We ran r2SCAN on SrPd₂Ge₂ (I4/mmm, No. 139) and found that its Sr root mean square displacement (1D RMSD) at 0 K is 0.043 Å, its Pd root mean square displacement (1D RMSD) at 0 K is 0.044 Å and its Ge root mean square displacement (1D RMSD) at 0 K is 0.044 Å.
We ran r2SCAN on TlMnAs3S6 (P31c) (at 300 K) and found that its phonon thermal conductivity is 0.84 W m⁻¹ K⁻¹, its isotopically pure κph is 0.85 W m⁻¹ K⁻¹, its lattice contribution to the thermal conductivity with 100 nm grains is 0.77 W m⁻¹ K⁻¹, its lattice thermal diffusivity (D_lat) is 0.54 mm²/s, its volumetric heat capacity at constant volume is 1.55 MJ/(m³ K) and its heat-capacity-weighted anharmonic linewidth-to-frequency ratio in percent is 3.8.